When Na2SiO3 (Cmc21) is measured, the formation enthalpy is -372.2 kcal/mol (298 K).
Q: What does HSE06 give for Na2SiO3 (space group Cmc21)?
A: The ΔHf is -2.5 eV atom⁻¹.

Task: estimate the HSE06 result for rhombohedral BaSrGaNbO₆ (space group R3̄m, no. 166) (2 + 2 superlattice).
Answer: ΔHf -2.8 eV atom⁻¹

Task: estimate the MS-PBEl result for orthorhombic YAsTe (space group Pnma, no. 62).
Answer: ΔHf -1.2 eV atom⁻¹

Q: What does r2SCAN give for rhombohedral Ca₄CdSnPb (space group R3m, no. 160) (1 + 1 superlattice)?
A: The ΔHf is -0.6 eV atom⁻¹.

Q: What does PBEsol give for monoclinic CuPtCo₂O₄ (space group P2/c, no. 13) (2 + 2 superlattice)?
A: The ΔHf is -0.9 eV atom⁻¹.

Task: estimate the HSE06 result for WFePt2 (space group P4/mmm) (remark: doubtful: it includes the strain energy of another functional's geometry).
Answer: ΔHf -0.4 eV atom⁻¹

Q: What does r2SCAN give for tetragonal ZnSnAsP (space group P4̄, no. 81) (2 + 2 superlattice)?
A: The ΔHf is -0.3 eV atom⁻¹.

Q: What does SevenNet-l3i5 (machine-learned potential) give for SrRhNiBiSb (space group Pma2) (2 + 2 superlattice)?
A: The ΔHf is -0.5 eV atom⁻¹.

Task: estimate the LDA result for tetragonal Ta₄MnP (space group P4/mcc, no. 124) (remark: doubtful: it includes the strain energy of another functional's geometry).
Answer: ΔHf -0.4 eV atom⁻¹

Q: What does PBEsol give for tetragonal LaYC₄ (space group P4/mmm, no. 123) (1 + 1 superlattice)?
A: The ΔHf is -0.1 eV atom⁻¹.

Q: What does r2SCAN give for hexagonal Nb₂Ir₂SiGe (space group P6̄m2, no. 187)?
A: The ΔHf is -0.7 eV atom⁻¹.

Q: What does vdW-DF-C09 give for orthorhombic MgCdZn₂Se₄ (space group Pmm2, no. 25) (remark: doubtful: it includes the strain energy of another functional's geometry)?
A: The ΔHf is -0.7 eV atom⁻¹.